Simulation summary

* alpha-Al2O3 (R-3c), Nb on Al's site, charge +1, spin 1/2, about C1 symmetry, nucleus: Nb with 6 O at 1.90 to 2.09 Å, part of the defect and with the most spin: DFT-HSE06 (remark: transition-metal guests' couplings missed their lab check; much of the isotropic part may be the PAW potential's error; the PAW potential put a test molecule's isotropic part far off; the orbital term is left out, and may be large) ⁹³Nb isotropic hyperfine coupling constant -260 MHz
* monoclinic HfO2 (P2_1/c, no. 14), Nb_Hf–O_i complex, charge 0, spin 1/2, about C1 symmetry, nucleus: Nb with 7 O at 1.93 to 2.33 Å, part of the defect, 3.66 Å from the atom with the most spin: DD-PBE0 on HSE06 geometries (remark: transition-metal guests' couplings missed their lab check; this charge is never the stable one) ⁹³Nb isotropic hyperfine coupling constant 0.14 MHz, axial part (A∥ − A_iso)/2 of the niobium-93 hyperfine tensor 0.36 MHz
* monoclinic ZrO2, Nb_Zr–Y_Zr complex, charge +1, spin 1/2, about C1 symmetry, nucleus: Nb with 7 O at 1.89 to 2.28 Å, part of the defect, 3.69 Å from the atom with the most spin: PBEsol on HSE06 geometries (remark: transition-metal guests' couplings missed their lab check) ⁹³Nb isotropic hyperfine coupling constant -3.29 MHz, axial part (A∥ − A_iso)/2 of the niobium-93 hyperfine tensor 0.23 MHz